Computed values

Calculations on one impact of a neutral 25 eV Kr atom on amorphous SiO₂ with 4.1 Si-CH₃ per nm² (normal incidence, trajectory passing 0.98 Å from a H atom 1.2 Å above the top and 1.54 Å from a H atom 1.4 Å above the top, slab at 0 K, depth measured down from the host's highest atom, negative above it) with r²SCAN molecular dynamics (remark: the total energy wasn't well conserved; one trajectory, not a mean; a learned potential made the glass) yield a kinetic energy of the substrate at t = 1.3 fs of 0.00 eV, a kinetic energy of the substrate at t = 10.3 fs of 0.01 eV, a kinetic energy of the substrate at t = 19.3 fs of 0.21 eV, a kinetic energy of the substrate at t = 28.3 fs of 1.17 eV, a kinetic energy of the substrate at t = 35.8 fs of 2.61 eV and a kinetic energy of the substrate at t = 38.8 fs of 3.47 eV.
With r²SCAN molecular dynamics, we obtain for one impact of a neutral 25 eV Ar atom on Si(111):OH (1 ML, atop every top Si) (normal incidence, aimed 0.1 Å from the highest Si atom, on a line passing 0.70 Å from H 2.1 Å above the top and 0.18 Å from O 1.7 Å above the top, slab at 0 K, depth measured below the host's highest atom, negative above it) (remark: one trajectory, not a mean) a kinetic energy of the substrate at t = 326.7 fs of 3.37 eV.